Simulation summary

Q: What does LAK on r²SCAN geometries give for an O atom (bonded to 1 Ga and 2 Zn; 2.83 Å from the defect) at an O vacancy holding one H (charge +1; as H on metal; the missing O was bonded to 1 Ga and 2 Zn; nearest metals Zn at 2.1 Å, Ga at 2.2 Å, Zn at 2.5 Å, Zn at 3.3 Å and Ga at 3.8 Å) in low-density amorphous structure of InGaZnO<sub>4</sub> at 5.53 grams per cubic centimetre (remark: such values missed their lab check; a learned potential made the glass; includes a lasting rearrangement of the glass)?
A: The ¹⁷O C_Q is 3.87 MHz.